Computed values

Sc₂V₂GeSi (P4mm) / DFT (PBEsol) / net spin moment 0.1 μB per atom